Simulation summary

| Crystal | System | Method | Remark | Nuclear quadrupole coupling constant C_Q of ¹⁷O [MHz] | EFG tensor asymmetry |
|---|---|---|---|---|---|
| underdense amorphous InGaZnO₄ of density 5.53 g/cm³ | O atom (neighbours Ga at 1.83 Å (which has 4 O), In at 2.03 Å (6 O), In at 2.13 Å (5 O); 3.92 Å from the defect) at interstitial H (charge -1; as H on metal; nearest metals Ga at 1.5 Å, Ga at 2.5 Å, Ga at 2.6 Å, Zn at 3.2 Å and Ga at 3.4 Å) | r²SCAN | such values missed their lab check; a learned potential made the glass; usually not the lowest form at this charge; includes a lasting rearrangement of the glass | 4.40 | 0.49 |